Calculated properties

The 193Ir Mössbauer spectrum of IrLi6O6 (R-3) was studied in r²SCAN, where its Ir isomer shift relative to Ir metal equals 0.98 mm/s.
Within r²SCAN, the 193Ir Mössbauer spectrum of ScIr4ZnGa2 (P4/mmm) is found to have an Ir isomer shift relative to Ir metal of -0.85 mm/s.
The 193Ir Mössbauer spectrum of ZrIrAl5 (P4/mmm) was studied in r²SCAN, where its Ir isomer shift relative to Ir metal equals 0.65 mm/s.
The 193Ir Mössbauer spectrum of C2CaIrRu (I-4m2) was studied in r²SCAN, where its Ir isomer shift relative to Ir metal equals -0.10 mm/s.
The 193Ir Mössbauer spectrum of BaGa2IrRh (P4/nmm) was studied in r²SCAN, where its Ir isomer shift relative to Ir metal equals 1.04 mm/s.
Within r²SCAN, the 193Ir Mössbauer spectrum of Ba3GdIrO6 (R-3c) is found to have an Ir isomer shift relative to Ir metal of -1.85 mm/s.
Within r²SCAN, the 193Ir Mössbauer spectrum of Ti3Ir2Au (P4/mmm) is found to have an Ir isomer shift relative to Ir metal of 1.37 mm/s.
The 193Ir Mössbauer spectrum of BaF12Ir2 (P-1) was studied in r²SCAN+rVV10, where its Ir isomer shift relative to Ir metal equals -0.42 mm/s.
The 193Ir Mössbauer spectrum of IrRu5V2 (Cm) was studied in r²SCAN, where its Ir isomer shift relative to Ir metal equals 1.48 mm/s.
Within r²SCAN, the 193Ir Mössbauer spectrum of IrLaPt (P-6m2) is found to have an Ir isomer shift relative to Ir metal of 1.74 mm/s.
Within r²SCAN, the 193Ir Mössbauer spectrum of Tm3Ir (Pnma) is found to have an Ir isomer shift relative to Ir metal of 2.76 mm/s.
Within r²SCAN, the 193Ir Mössbauer spectrum of EuIn4Ir (Pmma) is found to have an Ir isomer shift relative to Ir metal of -0.40 mm/s.
The 193Ir Mössbauer spectrum of AlHfIr2 (I4/mmm) was studied in r²SCAN, where its Ir isomer shift relative to Ir metal equals 0.28 mm/s.
The 193Ir Mössbauer spectrum of La3Mg3IrAu2 (P-62m) was studied in r²SCAN, where its Ir isomer shift relative to Ir metal equals 1.66 mm/s.
The 193Ir Mössbauer spectrum of In2Ir2Sr3 (Pbcm) was studied in r²SCAN, where its Ir isomer shift relative to Ir metal equals 0.66 mm/s.
The 193Ir Mössbauer spectrum of CuIrTi2 (P4/mmm) was studied in r²SCAN, where its Ir isomer shift relative to Ir metal equals 2.04 mm/s.